Simulation summary

crystal  space group  case  functional  remark  result  expt.
In$_2$Al$_3$P$_3$Sb$_2$  R3m, #160  Cd at the In position (Cd$_{In}$) (next to 1 P and 3 Sb), substitution level 1/8  r2SCAN+D3(BJ)-ATM  doubtful: the moment doesn't fit the electron count, so bands are partly filled on this k-mesh  total spin moment m$_s$ of the cell 0.554 Bohr magnetons; highest spin moment of any atom 0.077 Bohr magnetons  -
A15 Cr$_3$Ru  -  -  r2SCAN-L  -  theoretical energy gap 0.00 eV  band gap 0 eV (Cr3Si type, a metal, no gap)
UTi2O6  C2/m  (110) surface, 3.4 Å film  HSE06  -  theoretical energy gap 2.16 eV  -
V5CoPt4  P4/mmm  -  r2SCAN  -  D(E) averaged from about 0.2 eV below to about 0.2 eV above E$_F$ 0.765 states/eV per atom  -
Sc$_3$AuO$_6$  P$\bar{1}$, #2  neutral Au-on-Sc antisite defect (Au$_{Sc}$) (6-fold site), calculated in a cell of 30 atoms  DD-RSH-CAM  -  theoretical largest energy gap near the Fermi level 3.735 eV; theoretical energy gap between occupied and unoccupied states 3.735 eV  -
Hf$_3$Zr$_3$TiN$_8$  R$\bar{3}$m, #166  neutral vacancy on the N sublattice (V$_{N}$) (6-fold site), calculated in a cell of 60 atoms  HSE06  doubtful  D(E) averaged from about 0.4 eV below to about 0.4 eV above E$_F$ 0.166 states/eV per atom  -
2H-MoSe$_2$  -  Ca at the Mo position (Ca$_{Mo}$), doped with 12.5% calcium  rVV10  -  highest spin moment of any atom 0.423 Bohr magnetons  -
Hg$_2$Zn$_2$SeTe$_3$  P1, #1  -  r2SCAN  -  atomic volume 30.4 A^3/atom  -